First-principles data

Compound, Symmetry, Case, Theory, Remark, Result
MoP, P-6m2, "free-standing [10-10] NW (diameter 1.2 nm), 44 atoms per repeat, as Mo22P22", r²SCAN, "this method missed its lab check on elements' work functions; magnetic here, unlike the bulk, perhaps spuriously", work function 4.39 eV
amorphous Ta2O5 with 4.7 OH per nm², -, "HfCl4 adsorbed on a full inhibitor layer of trimethoxy(propyl)silane (bound by Si(nPr)(OMe)3 + H* → SiC5H13O2* + CH4O; 1.6 per nm²), less one molecule per cell,, 1.27 nm² cell", transition-state theory on HSE06-D3(BJ)//r2SCAN+rVV10, not checked against measurements; one patch of a glass that a learned potential made; the slab has a lower form; with estimated vibrations, Arrhenius activation energy of molecular desorption at 250 °C 1.92 eV; log10 of the rate coefficient for molecular desorption in s⁻¹ at 150 °C -4.1; log10 of the rate coefficient for molecular desorption in s⁻¹ at 250 °C 0.2; log10 of the rate coefficient for molecular desorption in s⁻¹ at 350 °C 3.2